DFT results

Compound	Space group	Method	Formation energy from the elements [eV/atom]
BiBO3	No. 14	r2SCAN+rVV10	-2.03
SrRh3Ge2	No. 191	r2SCAN+rVV10	-0.76
Hf4ZrN4	No. 12	DFT (r2SCAN)	-1.70
Mg16Sn16As15P16N	No. 5	HSEsol	-0.36
Zr3TlS	Cmcm	DFT (r2SCAN)	-0.86
AgAlTe2	I-42d	r2SCAN+rVV10	-0.40
Sr2V3O9	No. 9	r2SCAN+U+rVV10	-2.84
monoclinic CeTaO4	-	DFT (r2SCAN)	-3.49
Ti2GaO	P63/mmc	DFT (r2SCAN)	-1.59
Ca4Sb2Te	I-42d	DFT (r2SCAN)	-1.44
Ca7Zr4NbO16	No. 8	DFT (r2SCAN)	-3.34
TlAlI4	No. 14	r2SCAN+rVV10	-0.78